DFT results

We ran DFT-r2SCAN on the MnIr5Al4(110) surface (P4/mmm, tetragonal) (terminated by MnIr5Al4 over MnIr5Al4) and found that its magnetic moment within the atomic spheres of the uppermost Mn atoms is 4.07 μB.